r²SCAN+rVV10 gives the reaction B-N + NH3 → B-NH2 + H-N of one molecule with one B-N bond in amorphous SiBCN with 8% H (modelled as Si28B24N54C8H10) (at one 1.45 Å bond picked as typical, with the attacked B bonded to 2 N and 1 C, and the leaving N to 1 B and 2 Si at angles of 104° and 116° to the bond, before the molecule comes) (remark: the glass is a bond-switching model) a Bader charge of the attacked B of 2.12 e and a Bader charge of the leaving N of -2.31 e.